Calculations on ordered KScTe0.5Se0.5S (space group Cm) with WC (remark: doubtful: it includes the strain energy of another functional's geometry) yield an energy of mixing from KScTeS and KScSeS in the C2/m structure of 5.176 meV/atom.